When Mg2NH (R-3m, #166) is calculated with HSE, the calculated smallest direct gap is 3.018 eV.